| compound | case | method | remark | result |
|---|---|---|---|---|
| oxidative addition of HCl to Rh(acac)(CO) to form RhH(acac)Cl(CO) in the gas phase | acac: acetylacetonate | ωB97X-D3(BJ) | - | Rh Hirshfeld charge (first reactant) 0.26 e; R_Cl–H (reacting bond in reactant 2) 1.28 Å; second-reactant Mayer bond order for the Cl–H bond that undergoes reaction 0.99; Hirshfeld charge of the chlorine atom in the second reactant -0.13 e |
| gas-phase oxidative addition Rh(EtCp)(CO) + NH3 → RhH(EtCp)(NH2)(CO) | - | ωB97X-D3(BJ) | - | Rh Hirshfeld charge (first reactant) 0.21 e; R_N–H (reacting bond in reactant 2) 1.01 Å; second-reactant Mayer bond order for the N–H bond that undergoes reaction 1.00; Hirshfeld charge of the nitrogen atom in the second reactant -0.33 e |
| the gas-phase oxidative addition RhCl(PF3) + N2H4 → Rh(NH2)2Cl(PF3) | - | ωB97X-D3(BJ) | - | Rh Hirshfeld charge (first reactant) 0.35 e; reacting N–N bond distance in reactant 2 1.42 Å; N–N Mayer BO (reacting bond of reactant 2) 1.08; partial atomic charge (Hirshfeld) on the reacting nitrogen of the second reactant -0.23 e |
| the gas-phase oxidative addition Rh(acac) + Si2H6 → Rh(SiH3)2(acac) | acac: acetylacetonate | ωB97X-D3(BJ) | a ground state's spin is unsure | Rh Hirshfeld charge (first reactant) 0.36 e |
| gas-phase oxidative addition Rh(C2H4)Cp + SiH4 → RhH(C2H4)(SiH3)Cp | - | ωB97X-D3(BJ) | - | Rh Hirshfeld charge (first reactant) 0.31 e; R_Si–H (reacting bond in reactant 2) 1.48 Å; second-reactant Mayer bond order for the Si–H bond that undergoes reaction 0.96; Hirshfeld charge of the silicon atom in the second reactant 0.29 e |
| vapor-phase conversion of RhCl(CO) into Rh(SiH3)2Cl(CO) via Si2H6 oxidative addition | - | ωB97X-D3(BJ) | - | Rh Hirshfeld charge (first reactant) 0.40 e; reacting Si–Si bond distance in reactant 2 2.33 Å; Si–Si Mayer BO (reacting bond of reactant 2) 0.95; partial atomic charge (Hirshfeld) on the reacting silicon of the second reactant 0.2 e |